Calculated properties

Ge2S3Se (space group P3m1) was studied in SevenNet-l3i5+D3(BJ) (machine-learned potential), where its bulk modulus equals 38 GPa.
CsCl-type IrAl (-1% uniaxial strain along [111]) was studied in LDA, where its volume equals 13.1 Å³/atom.
BeGeBi2 (space group R3m) was studied in LDA, where its formation energy equals 0.26 eV/atom.
TiW2 (space group Fmmm) was studied in r²SCAN, where its density of states within about 0.2 eV of the Fermi level equals 0.923 states/eV per atom and its mean Fermi velocity equals 4.761 10⁵ m/s.